DFT results

We ran WC on monoclinic V$_{2}$SbAsS$_{6}$ in Cm (at the lattice parameters of V$_{2}$PAsS$_{6}$) and found that its density of states within about 0.2 eV of the Fermi level is 0.513 states/eV per atom, its spin polarisation near the Fermi level is 97.96 % and its largest spin moment on one atom is 1.898 μB.

When TiNbGe4 in F222 (-4.5% biaxial strain in the (001) plane) is calculated with DFT (PBE), the density of states within about 0.2 eV of the Fermi level is 0.342 states/eV per atom, the energy relative to the unstrained cell is 60.61 meV/atom and the mean in-plane stress, positive in tension is -13.65 GPa.

When AgRu in P-6m2 is calculated with DFT (PBEsol), the density of states within about 0.2 eV of the Fermi level is 1.362 states/eV per atom and the mean Fermi velocity is 3.367 10⁵ m/s.

We ran PW91 on tetragonal Ni$_{3}$Pd$_{3}$CoMn in P$\bar{4}$m2 ((100) biaxial strain, ε = +1.5%) and found that its density of states within about 0.2 eV of the Fermi level is 1.039 states/eV per atom, its spin polarisation near the Fermi level is -61.66 % and its largest spin moment on one atom is 3.513 μB.

We ran MS2 on SbGa2P2As in Imm2 and found that its density of states within about 0.2 eV of the Fermi level is 0.132 states/eV per atom.

We ran PBEsol+SOC on simple cubic Se in Pm$\bar{3}$m and found that its density of states within about 0.2 eV of the Fermi level is 0.464 states/eV per atom and its mean Fermi velocity is 16.20 10⁵ m/s.

When monoclinic ordered Hf$_{0.75}$Zr$_{0.25}$N in C2/m (ε = +3% along [010], all other strain components zero) is calculated with DFT (r2SCAN), the density of states within about 0.2 eV of the Fermi level is 0.316 states/eV per atom, the energy relative to the unstrained cell is 14.66 meV/atom and the uniaxial stress, positive in tension is 13.34 GPa.

When LiGa2 in Fm-3m (on the lattice of AuGa2) is calculated with DFT (PBE), the density of states within about 0.2 eV of the Fermi level is 0.438 states/eV per atom, the mean Fermi velocity is 10.99 10⁵ m/s, the Drude plasma energy (mean over directions) is 8.616 eV and the resistivity times mean free path, ρλ (mean over directions) is 7.807 10⁻¹⁶ Ω m².

When orthorhombic GeH$_{4}$ in Cmcm is calculated with DFT (PBEsol), the density of states within about 0.2 eV of the Fermi level is 0.135 states/eV per atom.

When tetragonal InCdLa$_{6}$C$_{2}$ in P4/mmm ((110) biaxial strain, ε = +2.4%) is calculated with DFT (PBE), the density of states within about 0.2 eV of the Fermi level is 0.935 states/eV per atom.

We ran DFT (PBE) on B2 NiAl in Pm-3m (+2% uniaxial strain along [111]) and found that its density of states within about 0.2 eV of the Fermi level is 0.427 states/eV per atom, its mean Fermi velocity is 7.206 10⁵ m/s, its energy relative to the unstrained cell is 3.922 meV/atom and its uniaxial stress, positive in tension is 5.292 GPa.

When orthorhombic MnCuCl$_{4}$ in Cmmm is calculated with AM05 (remark: doubtful: it relaxed to a cell whose proportions differ from the given one's by over 8%), the density of states within about 0.2 eV of the Fermi level is 0.535 states/eV per atom, the spin polarisation near the Fermi level is 97.11 % and the largest spin moment on one atom is 4.022 μB.

We ran DFT (PBE) on PtNi3Si4 in Pm (-1% biaxial strain in the (001) plane) and found that its density of states within about 0.2 eV of the Fermi level is 0.278 states/eV per atom.

We ran DFT (PBEsol) on orthorhombic NiTiSi$_{2}$ in Pmn2$_{1}$ ((001) biaxial strain, ε = +0.8%) and found that its density of states within about 0.2 eV of the Fermi level is 0.375 states/eV per atom, its energy relative to the unstrained cell is 1.541 meV/atom and its mean in-plane stress, positive in tension is 2.583 GPa.

When orthorhombic Ag$_{3}$Pt in Cmmm (at the lattice parameters of CoAg$_{3}$) is calculated with DFT (r2SCAN), the density of states within about 0.2 eV of the Fermi level is 0.298 states/eV per atom and the mean Fermi velocity is 10.38 10⁵ m/s.

We ran MS2 on cubic Al$_{2}$NiLi in Fm$\bar{3}$m (at 4 GPa) and found that its density of states within about 0.2 eV of the Fermi level is 0.241 states/eV per atom and its mean Fermi velocity is 9.473 10⁵ m/s.

We ran rev-vdW-DF2 on tetragonal Al$_{3}$Zn$_{2}$Ni$_{5}$ in P4/mmm ((100) biaxial strain, ε = +2%) and found that its density of states within about 0.2 eV of the Fermi level is 0.484 states/eV per atom.

When MnPd2Ge in Fm-3m (on the lattice of MnCo2Ge) is calculated with PW91, the density of states within about 0.2 eV of the Fermi level is 0.529 states/eV per atom, the mean Fermi velocity is 4.963 10⁵ m/s, the spin polarisation near the Fermi level is -33.55 % and the largest spin moment on one atom is 3.207 μB.

We ran DFT (PBEsol) on monoclinic CuNbBr$_{2}$F in P2/m (remark: doubtful: a missing or small moment may come from starting with too little spin, or none) and found that its density of states within about 0.2 eV of the Fermi level is 0.803 states/eV per atom.

We ran RPBE on trigonal Zn$_{2}$SrSb$_{2}$ in P$\bar{3}$m1 (ε = +3% along [11$\bar{2}$0], all other strain components zero) (remark: doubtful) and found that its density of states within about 0.2 eV of the Fermi level is 0.042 states/eV per atom.

We ran DFT (LDA) on trigonal MnBN$_{2}$ in P$\bar{3}$m1 (at 8 GPa) and found that its density of states within about 0.2 eV of the Fermi level is 0.518 states/eV per atom, its spin polarisation near the Fermi level is -37.01 % and its largest spin moment on one atom is 0.363 μB.

We ran DFT (LDA) on rhombohedral GeSn$_{2}$C$_{2}$ in R3m and found that its density of states within about 0.2 eV of the Fermi level is 0.283 states/eV per atom.

We ran PBE+D4 on hexagonal Mg$_{3}$Au in P6$_{3}$/mmc (remark: doubtful) and found that its density of states within about 0.2 eV of the Fermi level is 0.270 states/eV per atom.

We ran rSCAN on orthorhombic PtGe$_{2}$ in Pnnm ((001) biaxial strain, ε = +2%) and found that its density of states within about 0.2 eV of the Fermi level is 0.358 states/eV per atom.